crystal  symmetry  case  method  remark  result
cristobalite-like GeSe2  #122  Ga(Ge) defect, at the chemical potential limit most favorable to the defect  r2SCAN+rVV10 with HSE06 band edges  -  defect formation energy E^f for a mid-gap Fermi level 0.08 eV
Si  -  V(Si)–Se(Si) complex  HSE  the host may rearrange around v_Si(-2)  association energy (E_F at the CBM, energy cost of separating the pair) 2.34 eV
rock-salt CaSe  #225  migration of the Se interstitial, path: the easiest  HSE06 on a learned potential's paths  -  barrier height for migration 0.22 eV
La(H2PO2)3  #2  (001) surface, H2P termination above O, from the bulk band edges  r²SCAN  -  E_vac − E_CBM 1.4 eV